Calculated properties

## Ga2AsP region 0.95 µm thick with a doping level of 1 × 10¹⁵ cm⁻³
PBEsol results
formation energy relative to the binaries: 8.4 meV/atom

## GaIn3As3P strained by +0.5%
PBEsol results
formation energy relative to the binaries: 33.9 meV/atom